Calculated properties

LAK on r2SCAN geometries predicts that the 99 O atoms in non-crystalline In–Ga–Zn oxide with [In]:[Ga]:[Zn] = 1:2:1 (defect-free, melt-quenched sample 7) (remark: such values missed their lab check; a learned potential made the glass) has an average absolute nuclear quadrupole coupling constant C_Q of ¹⁷O across all sites of 3.83 MHz, an average absolute nuclear quadrupole coupling constant (C_Q) of ¹⁷O for the 58 sites with 3-fold metal coordination of 4.81 MHz and an average absolute nuclear quadrupole coupling constant (C_Q) of ¹⁷O for the 40 sites with 4-fold metal coordination of 2.47 MHz.